Simulation summary

| Compound | Space group | Theory | Remark | Formation energy from the elements [eV/atom] |
|---|---|---|---|---|
| Ti3Pt4Bi4 | I-42m | PET-OMAD-S (machine-learned potential) | - | -0.49 |
| AgAl6Sn | P4/mmm | GAM | - | 0.17 |
| Ga4Al3SbAs6 | R3m | PBEsol+D3 | doubtful: it includes the strain energy of another functional's geometry | -0.31 |
| HfVS2Se2 | P-3m1 | HSE06 | doubtful: it includes the strain energy of another functional's geometry | -1.28 |
| Hf2SnS5Se | P3m1 | LDA | doubtful: it includes the strain energy of another functional's geometry | -1.24 |
| TiSnTaS6 | R3 | optB88-vdW | doubtful: it includes the strain energy of another functional's geometry | -1.07 |
| TaMoSi2C4 | P3m1 | r2SCAN | doubtful: it includes the strain energy of another functional's geometry | 0.03 |
| V3WSi2C6 | P3m1 | PBEsol | - | 0.21 |